First-principles data

Hg2CdCl4 (C2/m)
functional: HSE06+D3
formation energy: -0.93 eV/atom

BaIn2Se4 (#62)
functional: a learned potential, on a structure that the potential relaxed and DFT didn't
volume by a learned potential, on a structure that it relaxed and DFT didn't: 26.13 Å³ per atom
formation energy by a learned potential, on a structure that it relaxed and DFT didn't: -1.189 eV per atom
energy above rivals by a learned potential, on a structure that it relaxed and DFT didn't: 66 meV per atom

CaAu2Si2 (I4/mmm)
functional: DFT (PBEsol)
mean linear thermal expansion at 300 K in the full quasi-harmonic approximation by PBEsol: 16.3 10⁻⁶/K
share of the other modes' expansion at 300 K that stiffening modes cancel, by PBEsol: 0.0 %

LiVMo3O12 (P1)
functional: r2SCAN+rVV10
formation energy: -2.21 eV/atom

LuScNi3B6 (#38)
functional: r2SCAN meta-GGA
net magnetic moment: 0.00 μB/atom

BaPd2Sn2 (#129)
functional: r2SCAN meta-GGA
share of sunlight that a flat surface absorbs: 36 %
plasmonic quality −ε1/ε2 at 532 nm: 0.92
reflectance at 532 nm: 60 %
transmittance of daylight through a film 10 nm thick: 46 %

ZnInPS (#29)
functional: r2SCAN meta-GGA
mean electron effective mass: 0.15 m_e

Na4AgAu (P4/mcc)
functional: r2SCAN meta-GGA
net magnetic moment: 0.00 μB/atom